Calculated properties

* ZrO2 (polar orthorhombic Pca2₁) doped with Sc on 12.5% of the cation sublattice and charge-balanced by vacancies on 3.12% of O sites, clamped to the polar phase's (111) plane at 0% biaxial strain, in its own lowest orientation, one quasi-random Zr28Sc4O62 cell: r2SCAN+rVV10 (remark: the best-oriented polar phase is strongly distorted) effective coordination number of Sc 6.2, average bond distance of Sc to its bonded neighbors 2.136 angstrom, effective coordination number of Zr 6.5, average bond distance of Zr to its bonded neighbors 2.140 angstrom, effective coordination number of O 3.4, average bond distance of O to its bonded neighbors 2.141 angstrom